Simulation summary

formula; system; method; remark; reverse barrier from the adsorbed products [eV]
bare In0.5Ga0.5As(110); "etch step *Ga + *AsH2 + HF(g) → *Ga-F + AsH3(g) (HF turning AsH2 into AsH3, with its F going to Ga; once the site has reacted with 2 HF), 1.46 nm² cell"; r2SCAN+rVV10; "not checked against measurements; a higher saddle may lie on the way; the alloy is an ordered stand-in; the saddle covers only a later part of the step; the saddle covers only part of the step"; 0.08